{"formula": "Ge dangling bond (backed by three O) with added Cl near the interface of nitrided GeO2 on Ge(001)", "case": "depth in a-GeO2 = 5.1 Å, relative to interface 1", "xc": "HISS", "remark": "one site in one model; the site was built around H, so may be tight; a lower structure may be missing; not checked against measurements", "energy of the passivation reaction with respect to free Cl2 molecules, for a Fermi level at the center of the Ge bandgap (negative values exothermic) [eV]": -2.62, "passivation reaction energy ΔEr (products minus reactants, HCl source, 1/2 H2 by-product, EF at mid-gap of Ge) [eV]": -1.60}
{"formula": "bare Co(0001)", "case": "recoil ejection of Co from the surface, kick 25° from the outward normal at a random open azimuth to the Co atom, which has 9 Co-Co bonds to the surface and is outermost, 0.63 nm² cell at 0 K, one trajectory after a recoil of 7.9 eV", "xc": "r2SCAN molecular dynamics", "local moment μ_Co (within atomic spheres, t = 11.99 fs) [μ_B]": 2.04, "local moment μ_Co (within atomic spheres, t = 23.29 fs) [μ_B]": 2.16, "local moment μ_Co (within atomic spheres, t = 35.24 fs) [μ_B]": 2.25, "local moment μ_Co (within atomic spheres, t = 48.07 fs) [μ_B]": 2.29, "local moment μ_Co (within atomic spheres, t = 64.56 fs) [μ_B]": 2.32, "local moment μ_Co (within atomic spheres, t = 80.36 fs) [μ_B]": 2.38}
{"formula": "gaseous Fe(CO)3(py)⁺", "case": "quartet, cation of: tricarbonyl(pyridine)iron", "xc": "ωB97X-D3(BJ)", "remark": "a ground state's spin is unsure", "Hirshfeld charge on Fe [e]": 0.16, "Hirshfeld charge per carbonyl ligand [e]": 0.16, "summed Hirshfeld atomic charges of the pyridine ligand [e]": 0.37, "Hirshfeld atomic spin population of iron": 2.77, "Hirshfeld spin population per carbonyl ligand": 0.05, "stockholder spin population of the pyridine ligand": 0.08}
{"formula": "rhodium (111) surface, bare before adsorption, with 1.3 × 10¹⁴ O atoms/cm² adsorbed", "case": "removal of one surface atom as Rh(g), periodic surface cell, 0.75 nm² in area", "xc": "RPBE//r2SCAN+rVV10", "remark": "not checked against measurements; an upper bound; its electronic state is in doubt; r2SCAN+rVV10's magnetism here may be an artefact", "energy cost of removal at the easiest site found, with any ligands abstracted from the surface [eV]": 6.17}
{"formula": "single Pd adatom on the Si-terminated surface of the MnP-type PdSi(001) slab", "case": "bulk-truncated surface, most stable termination", "xc": "RPBE + transition-state theory with r2SCAN vibrations", "remark": "the same calculation in r2SCAN missed its lab check on pure metals' adatoms; its lowest form is 2 × Si vacancy plus 2 × Si adatom plus Pd adatom; a lower path may exist; a lower form of the defect may exist; may depend on the cell's size; this ideal face wouldn't be stable in equilibrium", "log10 of the defect diffusion coefficient in cm²/s at 300 °C perpendicular to [010]": -14.8}
{"formula": "(0001) face of beta-Si3N4 carrying 6.0 NH2 sites and 6.0 NH sites per nm²", "case": "loss peak (mostly the N-H stretch of hydrogen-bonded NH2 bonded to Hf and Si) in the infrared difference spectrum (after less before, reacting groups only, field normal to the surface, 20 cm-1 line width) of the step N-HfCl(NH2)2* + NH3 → N-Hf(NH2)3* + HCl (earlier: HfCl4 binds at N-H and loses Cl as HCl, then NH3 replaces the grafted group's Cl with NH2, releasing HCl (twice)), computational cell 1.5 nm² in area", "xc": "r2SCAN+rVV10", "remark": "such values missed their lab check in r2SCAN+rVV10; the product may have lower forms", "harmonic frequency [cm⁻¹]": 3172}
{"formula": "[Ce(C5HF6O2)(H2O)6]²⁺ in aqueous solution", "case": "square antiprismatic, doublet, ligand bound by 2 carbonyl O; ligand, in any protonation state: hexafluoroacetylacetonate", "xc": "B3LYP-D4/C-PCM with no outer waters", "shortest bond length from Ce to the ligand's carbonyl O [Å]": 2.471, "longest bond length from Ce to the ligand's carbonyl O [Å]": 2.478, "min. Ce–water bond length [angstrom]": 2.561, "greatest cerium–oxygen bond length to an aqua ligand [angstrom]": 2.590}
{"formula": "amorphous InGaZnO4 quenched at 3 K/ps", "case": "hydroxyl's O at interstitial H (charge -1; with two electrons trapped on metals)", "xc": "r2SCAN", "remark": "such values missed their lab check; a learned potential made the glass; some sites may ionize in a larger cell; some sites aren't minima in HSE06; most sites include a lasting rearrangement of the glass; most sites are probably less stable than at charge +1", "average absolute ¹⁷O quadrupole coupling constant C_Q for the 4 sites where O is bonded to 1 In and 1 Zn [MHz]": 5.87}
{"formula": "c-silicon", "case": "selenium on a lattice site adjacent to tin on a lattice site (SeSi–SnSi), total magnetic moment 0 μB for q = +2 and 1 μB for q = +1", "xc": "HISS", "remark": "this method missed its lab check", "(+/2+) level relative to the valence band maximum [eV]": 0.86, "(+/2+) level's depth below the conduction band minimum [eV]": 0.56}
{"formula": "non-polar Pbcn phase of HfO2 with 6.25% of the cations replaced by Gd and 1.56% of the O sites vacant for charge compensation", "case": "on a (001) polar-phase template at -2% epitaxial strain, in its own energetically favored orientation, one Hf30Gd2O63 quasirandom configuration", "xc": "r2SCAN+rVV10", "effective coordination of Gd atoms": 5.7, "average length of bonds to Gd [angstrom]": 2.273, "effective coordination of Hf atoms": 5.7, "average length of bonds to Hf [angstrom]": 2.072, "effective coordination of O atoms": 2.9, "average length of bonds to O [angstrom]": 2.078}
{"formula": "supported Mn_3 cluster on SiC(0001) (4H polytype, one terminal H on every top Si site)", "case": "putative ground state, reactive adsorption included", "xc": "rev-vdW-DF2", "remark": "the same calculation in r2SCAN+rVV10 missed its lab check; it reacts with the surface, and a lower structure may well be missing", "Eb/n relative to isolated adatoms (positive = attractive) [eV]": 1.13, "Eb = (E_slab + n E_atom − E_cluster/slab)/n [eV]": 1.88}
{"formula": "a-In-Ga-O (cation ratio In:Ga = 1:2)", "case": "Ga atom (bonded to 5 O; 2.98 Å from the defect) at interstitial H (charge +1; as a hydroxyl; nearest metals Ga at 2.3 Å, Ga at 2.5 Å, Ga at 2.6 Å, In at 2.8 Å and In at 2.9 Å)", "xc": "HSE06 on r2SCAN geometries", "remark": "such values missed their lab check; a learned potential made the glass", "NQCC C_Q for Ga-71 [MHz]": 15.2}
{"formula": "Cl loss from Ti(CH3)Cl3* to give Ti(CH3)Cl2* and Cl* on the Al-terminated (110) facet of Al3Ti already carrying 17.1 H adatoms per nm²", "case": "slab area 1.4 × 10⁻¹⁴ cm² per cell", "xc": "harmonic transition-state theory on rev-vdW-DF2", "remark": "this method missed its lab check on clean surfaces' barriers; the search may have missed a lower arrangement of the layer; may be too fast, as any rise to the separated fragments isn't counted", "decadic logarithm of the forward rate coefficient in s⁻¹ at 200 °C": 10.9, "decadic logarithm of the forward rate coefficient in s⁻¹ at 300 °C": 11.2, "decadic logarithm of the forward rate coefficient in s⁻¹ at 400 °C": 11.3}
{"formula": "PtAl2 (platinum dialuminide)", "sg": "Fm-3m, No. 225", "case": "zirconium-on-platinum substitution (ZrPt), chemical potentials bounded by the elemental phases or spontaneous vacancy formation, competing compounds not considered", "xc": "r2SCAN", "remark": "not checked against measurements", "defect formation energy of dissolved Zr, Pt-rich chemical potentials, bulk Zr reference [eV]": 4.54, "defect formation energy of dissolved Zr, Al-rich chemical potentials, bulk Zr reference [eV]": 1.64}
{"formula": "hexagonal lanthanum oxide", "case": "titanium-on-lanthanum substitution (TiLa), charge +2, spin 1/2, about Cs symmetry, nucleus: Ti with 4 O at 1.82 to 1.84 Å, part of the defect, 3.32 Å from the atom with the most spin", "xc": "r2SCAN on HSE06 geometries", "remark": "not checked against measurements", "⁴⁷Ti quadrupolar coupling constant [MHz]": 54.9}
{"formula": "ordered In0.125Al0.875N", "sg": "Cm, No. 8", "case": "iridium-on-indium substitution (IrIn), ordered alloy", "xc": "HSE06", "most positive stable charge [e]": 2, "q_min (lowest stable charge state) [e]": -2}
{"formula": "baddeleyite (zirconia)", "case": "nitrogen interstitial (N_i), spin-polarized, total moment 1 μB at charge state +4 and 0 μB at charge state +3, not the lowest-energy structure but a metastable one at charge state +4", "xc": "DD-r2SCAN", "remark": "one charge is never the lowest (negative U); the host also self-traps holes; from an extrapolated curve; such barriers missed their lab check, and real ones can be far lower", "classical barrier for hole capture at charge state +3 (configuration-coordinate diagram) [eV]": 0.14, "ΔEb for h⁺ capture (Marcus), initial charge state +3 [eV]": 0.14}
{"formula": "a-In-Zn-O (cation ratio In:Zn = 1:2)", "case": "O atom (bonded to 2 In and 1 Zn; 3.33 Å from the defect) at interstitial H (charge -1; as a hydroxyl; nearest metals Zn at 2.4 Å, Zn at 2.5 Å, In at 2.9 Å, Zn at 3.0 Å and In at 3.1 Å)", "xc": "HSE06 on r2SCAN geometries", "remark": "such values missed their lab check; a learned potential made the glass; it may ionize in a larger cell; metals trap two of the electrons, and in HSE06 such forms are almost never as stable as charge +1; includes a lasting rearrangement of the glass", "electric quadrupole coupling constant C_Q of the O-17 nucleus [MHz]": 1.52}
{"formula": "vacancy-compensated In-doped ZrO2 (monoclinic, P21/c) with 6.25% In on cation sites and 1.56% vacancies on O sites", "case": "on a (001) polar-phase template at 0% epitaxial strain, in its own energetically favored orientation, one Zr30In2O63 quasirandom configuration", "xc": "PBEsol", "remark": "not checked against measurements", "energy relative to the polar orthorhombic Pca2_1 film [meV per formula unit]": -42.9}
{"formula": "WC (tungsten carbide)", "sg": "P-6m2, No. 187", "case": "argon interstitial (Ar_i), preferred site, Ar(g) reference state", "xc": "r2SCAN+rVV10 on rescaled r2SCAN geometries", "remark": "not checked against measurements; the small cell strains the interstitial, raising its energy", "E_sol (no ZPE) [eV]": 16.43, "E_sol incl. r2SCAN ZPE [eV]": 16.50}
{"formula": "pseudomorphic Si0.5Ge0.5/Si(001)", "case": "Ge atom (bonded to 3 Si at 2.39 to 2.48 Å; 2.0 Å from the defect's centre; 7.8 Å into the Si0.5Ge0.5 from the other interface) at a Si vacancy (charge -2; 7.7 Å into the Si0.5Ge0.5 from the interface) in a stack", "xc": "r2SCAN ΔSCF on HSE06 geometries", "remark": "atoms' shifts narrowly missed their lab check; one small model of the interface; not converged with the cell's size", "EB(Ge 2p, with defect) − EB(Ge 2p, same atom without defect) [eV]": -1.04}
{"formula": "a-Ga-Zn-O (cation ratio Ga:Zn = 1:2)", "case": "O atom (bonded to 1 Ga and 3 Zn; 3.11 Å from the defect) at interstitial H (charge -1; as a hydroxyl; nearest metals Ga at 2.3 Å, Zn at 2.4 Å, Ga at 2.6 Å, Ga at 2.7 Å and Zn at 2.8 Å)", "xc": "HSE06 on r2SCAN geometries", "remark": "such values missed their lab check; a learned potential made the glass; it may ionize in a larger cell; metals trap two of the electrons, and in HSE06 such forms are almost never as stable as charge +1; the sign means little, as η is near 1", "electric quadrupole coupling constant C_Q of the O-17 nucleus [MHz]": -1.00}
{"formula": "2H-molybdenum ditelluride", "case": "gadolinium-on-molybdenum substitution (GdMo)", "xc": "r2SCAN+rVV10 with HSE06 band edges", "remark": "the carriers may be the host's own; this method missed its lab check on levels", "zero-phonon line for electron capture in charge state 0 [eV]": 0.72, "reorganisation energy λ for electron capture by a centre of charge 0 [eV]": 0.08, "300 K emission peak width (FWHM) for capture of a CBM electron by the 0 charge state [eV]": 0.15}
{"formula": "Mo2C (dimolybdenum carbide)", "sg": "Pbcn, No. 60", "case": "vacancy-assisted yttrium migration, on the Mo site, paired with a V_Mo, axes a < c < b", "xc": "RPBE on r2SCAN geometries", "remark": "not checked against measurements", "binding energy of the solute–vacancy pair (positive values mean binding) [eV]": 0.98}